Simulation summary

At the DFT-HSE06 level, substitutional V at the W site in freestanding monolayer 2H-WS₂ under 2% biaxial tensile strain (remark: such sites, shapes and spins missed their lab check) shows a separation between the V atom and its closest neighbour, S, for q = -1 of 2.36 angstrom and a q_Bader(V), charge state -1 of 1.47 e.